Calculations on Sr3Pu2HfAs6 (No. 12) with r2SCAN+rVV10 yield an E_form of -1.33 eV per atom.

With r2SCAN+rVV10, we obtain for C3H4BrCdN3S (No. 14) an E_form of -0.17 eV per atom.